Calculated properties

r²SCAN+rVV10 gives La10Si8O3(10-10) (P6/mmm)/TaC(100) (Fm-3m) a work of separation of 1.81 J/m², a shortest distance across of 1.96 Å and a contact potential of -0.54 eV.

r²SCAN+rVV10 predicts that P6/mmm MgB2(10-10) on P-3m1 Pd3P2S8(0001) (remark: this method failed a lab check: work of separation) has a work of separation of 0.86 J/m².

r²SCAN+rVV10 predicts that ZnTe(110) (F-43m)/MgF2(110) (P42/mnm) has a work of separation of 0.21 J/m², a shortest distance across of 2.29 Å and an interface dipole of 0.23 eV.

r²SCAN+rVV10 predicts that TiN(100) (Fm-3m)/AcH2(111) (Fm-3m) has a work of separation of 1.15 J/m², a shortest distance across of 2.00 Å and a contact potential of 0.49 eV.

r²SCAN+rVV10 predicts that Cr(110) on ZrO2(111) (baddeleyite structure) (remark: this method failed a lab check: a work of adhesion's change between two substrates) has a work of separation of 1.86 J/m², a work of adhesion (at most twice the metal's surface energy) of 1.86 J/m² and a contact angle of 114 degrees.

r²SCAN+rVV10 predicts that the Ru(0001)/MgSiN2(010) interface (remark: this method failed its lab check) has a work of separation of 2.33 J/m², a work of adhesion (at most twice the metal's surface energy) of 2.33 J/m² and a contact angle of 106 degrees.

r²SCAN+rVV10 gives BaTiO3(010) (Amm2)/ThS2(011) (Pnma) a work of separation of 1.45 J/m², a shortest distance across of 2.14 Å and an interface dipole of -1.34 eV.

r²SCAN+rVV10 predicts that CrN(100) (Fm-3m)/MgF2(101) (P42/mnm) has a work of separation of 1.02 J/m², a shortest distance across of 2.05 Å and an interface dipole of 0.05 eV.

r²SCAN+rVV10 predicts that TaN(10-10) (P-6m2)/Li2Se(110) (Fm-3m) (remark: this method failed a lab check: work of separation) has a work of separation of 0.66 J/m².

r²SCAN+rVV10 predicts that Cmcm SnSe(010) on P42/mnm MgF2(100) has a work of separation of 0.25 J/m², a shortest distance across of 3.00 Å and an interface dipole of -0.18 eV.

r²SCAN+rVV10 gives Ti8C5(0001) (R-3m)/Ta4AlC3(0001) (P63/mmc) a work of separation of 5.80 J/m², a shortest distance across of 2.20 Å and a contact potential of -0.18 eV.

r²SCAN+rVV10 predicts that TiSi2(001) (Fddd)/BaSiF6(11-20) (R-3m) (remark: this method failed a lab check: work of separation) has a work of separation of 0.52 J/m².

r²SCAN+rVV10 gives WTe2(001) (Pmn21)/CuGaTe2(103) (I-42d) (remark: this method failed a lab check: work of separation) a work of separation of 0.25 J/m².

r²SCAN+rVV10 predicts that P-6m2 MoP(10-10) on P63mc GaN(10-10) (remark: this method failed a lab check: work of separation) has a work of separation of 1.74 J/m².

r²SCAN+rVV10 predicts that Ga2O3(100) (C2/m)/AcOBr(001) (P4/nmm) has a work of separation of 0.30 J/m², a shortest distance across of 2.93 Å and an interface dipole of 0.48 eV.

r²SCAN+rVV10 gives CaIn2P2(0001) (P63/mmc)/SrMg2As2(0001) (P-3m1) a work of separation of 1.10 J/m², a shortest distance across of 2.76 Å and an interface dipole of 1.19 eV.